DFT results

Zr6AuZn5 (Immm) by r2SCAN (remark: metallic, and in good metals electrons carry most of the heat) -> bulk-to-shear modulus ratio 3.08, compressional wave velocity 4.61 km s⁻¹, shear wave velocity 2.20 km s⁻¹, v_m 2.47 km s⁻¹, Debye temperature θ_D 277 K, κ_min 0.71 W/m-K
tetragonal Ti2CoIr2CuAl2 (P-4m2) by r2SCAN (remark: metallic, and in good metals electrons carry most of the heat) -> bulk-to-shear modulus ratio 2.31, compressional wave velocity 5.64 km s⁻¹, shear wave velocity 2.95 km s⁻¹, v_m 3.30 km s⁻¹, Debye temperature θ_D 411 K, κ_min 1.1 W/m-K
In2ZrF6 (P-3m1) by r2SCAN -> bulk-to-shear modulus ratio 1.33, compressional wave velocity 2.54 km s⁻¹, shear wave velocity 1.56 km s⁻¹, v_m 1.72 km s⁻¹, Debye temperature θ_D 185 K, κ_min 0.41 W/m-K
orthorhombic Ta2Nb3W (Cmmm) by r2SCAN (remark: metallic, and in good metals electrons carry most of the heat) -> bulk-to-shear modulus ratio 4.27, compressional wave velocity 4.54 km s⁻¹, shear wave velocity 1.92 km s⁻¹, v_m 2.17 km s⁻¹, Debye temperature θ_D 248 K, κ_min 0.69 W/m-K